Computed values

[r²SCAN+rVV10] rhombohedral MoS2 (0001) with a NaCl-type LaBi (100) overlayer: d_min (film–substrate) = 3.17 angstrom, interface dipole potential step ΔV = -0.842 eV
[r²SCAN+rVV10] Fm-3m Rh(110) on Pnma YF3(111): d_min (film–substrate) = 2.19 angstrom, interface dipole potential step ΔV = 0.507 eV
[r²SCAN+rVV10] calcium ferrite-type SrIn2O4 (100) with a fcc Cu (111) overlayer: d_min (film–substrate) = 1.93 angstrom, interface dipole potential step ΔV = 0.316 eV
[r²SCAN+rVV10] Pm-3m ScAl3(100) on I41/amd Mg2NF(100), fit 3: d_min (film–substrate) = 1.96 angstrom, interface dipole potential step ΔV = 2.31 eV
[r²SCAN+rVV10] SiO2 (001) [P4_32_12] with a tetragonal NbAs (001) overlayer: d_min (film–substrate) = 2.04 angstrom
[r²SCAN+rVV10] trigonal Ho2O2Se (0001) with a D019 Ti3Al (0001) overlayer, coincidence cell 2: d_min (film–substrate) = 1.98 angstrom, interface dipole potential step ΔV = 1.91 eV
[r²SCAN+rVV10] tetragonal InGaSb2 (100) [zincblende (110)] with a face-centered cubic Rh (110) overlayer: d_min (film–substrate) = 2.49 angstrom, interface dipole potential step ΔV = 0.178 eV
[r²SCAN+rVV10] P-6m2 TaN(10-10) on F-43m ZnSe(110): d_min (film–substrate) = 2.15 angstrom, interface dipole potential step ΔV = -0.252 eV
[r²SCAN+rVV10] Pm-3n Nb3Ge(110) on F-43m TiNiSn(110): d_min (film–substrate) = 2.44 angstrom, interface dipole potential step ΔV = -0.650 eV
[r²SCAN+rVV10] cubic SrF2 (111) with a monoclinic TaAs2 (100) overlayer: d_min (film–substrate) = 2.05 angstrom, interface dipole potential step ΔV = 1.71 eV
[r²SCAN+rVV10] β-ThCl4 (101) with a TiSi2 (001) [Cmcm] overlayer: d_min (film–substrate) = 2.49 angstrom, interface dipole potential step ΔV = 0.0395 eV
[r²SCAN+rVV10] cubic BAs (110) with a CaF2-type NiSi2 (111) overlayer: d_min (film–substrate) = 2.01 angstrom, interface dipole potential step ΔV = -0.353 eV
[r²SCAN+rVV10] Pnma SrRuO3(010) on Pnnm FeP2(101): d_min (film–substrate) = 1.68 angstrom, interface dipole potential step ΔV = 0.184 eV
[r²SCAN+rVV10] orthorhombic RuGa2 (111) with a tetragonal CuAl2 (101) overlayer, coincidence cell 2: d_min (film–substrate) = 2.48 angstrom, interface dipole potential step ΔV = 0.514 eV
[r²SCAN+rVV10] Fm-3m Cu(100) on Fm-3m MgSe(100): d_min (film–substrate) = 2.48 angstrom, interface dipole potential step ΔV = 1.10 eV
[r²SCAN+rVV10] tetragonal PbTiO3 (100) with a cubic SrMg (110) overlayer: d_min (film–substrate) = 2.03 angstrom, interface dipole potential step ΔV = -0.513 eV
[r²SCAN+rVV10] monoclinic HfZrO4 (001) [ferroelectric hafnia (100)] with a fcc Cu (100) overlayer: d_min (film–substrate) = 2.03 angstrom, interface dipole potential step ΔV = 0.202 eV
[r²SCAN+rVV10] zircon-type ZrSiO4 (110) with a trigonal Ta2C (01-11) overlayer: d_min (film–substrate) = 2.04 angstrom, interface dipole potential step ΔV = 0.229 eV
[r²SCAN+rVV10] R-3 ScCl3(0001) on Fd-3m Si(111): d_min (film–substrate) = 2.96 angstrom
[r²SCAN+rVV10] Fm-3m Al(110) on Ia-3 Gd2O3(110): d_min (film–substrate) = 1.81 angstrom, interface dipole potential step ΔV = 2.81 eV
[r²SCAN+rVV10] orthorhombic BaSiN2 (010) with an orthorhombic ScGe2 (010) overlayer: d_min (film–substrate) = 3.44 angstrom, interface dipole potential step ΔV = 3.24 eV
[r²SCAN+rVV10] cubic Cu3NbSe4 (110) with a cubic TiIr3 (110) overlayer, coincidence cell 2: d_min (film–substrate) = 2.39 angstrom, interface dipole potential step ΔV = -1.34 eV
[r²SCAN+rVV10] orthorhombic Ta3I7 (001) with a tetragonal Ir3Si (001) overlayer: d_min (film–substrate) = 2.62 angstrom, interface dipole potential step ΔV = 0.580 eV
[r²SCAN+rVV10] hexagonal Na3As (10-10) with a cubic RuAl (100) overlayer, coincidence cell 3: d_min (film–substrate) = 2.45 angstrom, interface dipole potential step ΔV = 2.48 eV
[r²SCAN+rVV10] high-temperature BaSiO3 (001) with a cubic ScPt (110) overlayer: d_min (film–substrate) = 2.12 angstrom, interface dipole potential step ΔV = 3.09 eV
[r²SCAN+rVV10] SiO2 (100) [P4_12_12] with a cubic ZnSe (110) overlayer: d_min (film–substrate) = 1.84 angstrom
[r²SCAN+rVV10] tetragonal KAlF4 (001) with an α-W (100) overlayer: d_min (film–substrate) = 3.31 angstrom, interface dipole potential step ΔV = 1.03 eV
[r²SCAN+rVV10] rhombohedral NaTlO2 (10-14) with a trigonal PtSe2 (0001) overlayer: d_min (film–substrate) = 3.02 angstrom, interface dipole potential step ΔV = 0.216 eV
[r²SCAN+rVV10] tetragonal BaTe2 (112) with a cubic MgPd (100) overlayer: d_min (film–substrate) = 2.66 angstrom, interface dipole potential step ΔV = 1.15 eV
[r²SCAN+rVV10] Fm-3m Ag(111) on P63mc CdSe(11-20), fit 3: d_min (film–substrate) = 2.71 angstrom, interface dipole potential step ΔV = -0.375 eV
[r²SCAN+rVV10] cubic NaBr (100) with a hexagonal Ti (10-10) overlayer: d_min (film–substrate) = 2.69 angstrom, interface dipole potential step ΔV = 1.35 eV
[r²SCAN+rVV10] Cmcm HfGe2(010) on Pnma Cd2GeAs4(001): d_min (film–substrate) = 2.72 angstrom, interface dipole potential step ΔV = 0.100 eV